First-principles data

Task: estimate the r2SCAN result for Sr2Pd6SiB (space group R-3m, No. 166).
Answer: V/N 18 Å^3/atom

Q: What does r2SCAN give for Fe5Al6 (space group Immm, No. 71)?
A: The V/N is 13 Å^3/atom.

Q: What does r2SCAN give for La2Au3Al6 (space group P-62m, No. 189)?
A: The V/N is 21 Å^3/atom.

Task: estimate the r2SCAN result for SrPt3Si (space group C2/m, No. 12).
Answer: V/N 18 Å^3/atom

Task: estimate the r2SCAN result for LiSrPdP2 (space group I-4m2).
Answer: V/N 18 Å^3/atom

Q: What does r2SCAN give for Am3TaO6Cl3 (space group P63/m, No. 176)?
A: The V/N is 15 Å^3/atom.

Task: estimate the r2SCAN result for VFeIrGa (space group F-43m).
Answer: V/N 13 Å^3/atom

Task: estimate the r2SCAN+rVV10 result for Rb3CaHg2Br9 (space group P-3m1, No. 164).
Answer: V/N 34 Å^3/atom